{"formula": "CNTi2", "sg": "P3m1", "case": "Mn-for-Ti substitution (Mn(Ti)) (site 6 of 6), 1 in 24", "xc": "r2SCAN", "lattice parameter a [angstrom]": 3.029, "lattice parameter c [angstrom]": 14.85, "mean distance between the dopant and its 6 nearest neighbours [angstrom]": 2.172, "relative change in volume per atom [%]": 0.304}
{"formula": "intermetallic VW5Mo6", "sg": "Immm", "xc": "r2SCAN", "lattice parameter a [angstrom]": 4.448, "b-axis length [angstrom]": 6.293, "lattice parameter c [angstrom]": 13.33}
{"formula": "GeO8Si2Sn", "sg": "P2/m", "xc": "r2SCAN", "lattice parameter a [angstrom]": 4.375, "b-axis length [angstrom]": 2.856, "lattice parameter c [angstrom]": 8.809}
{"formula": "intermetallic SrRh2Ga2", "sg": "I4/mmm", "xc": "r2SCAN", "lattice parameter a [angstrom]": 4.365, "lattice parameter c [angstrom]": 10.10, "mass density [g cm⁻³]": 7.472, "mean nearest-neighbour distance [angstrom]": 2.632, "shortest interatomic distance [angstrom]": 2.456}